Computed values

With HSE06, we obtain for a Li–vacancy defect pair (Li_Zn–V_Zn) in ZnO (charge -1, spin 1, about C1 symmetry, nucleus: Zn with 4 O at 1.93 to 2.01 Å, 3.97 Å from the atom with the most spin) (remark: the isotropic part lacks core polarization) a ⁶⁷Zn HFC tensor eigenvalue of least magnitude of -6.82 MHz, a middle ⁶⁷Zn A-tensor principal value (ordered by magnitude) of -9.74 MHz and a ⁶⁷Zn principal hyperfine coupling constant (largest in magnitude) of -10.3 MHz.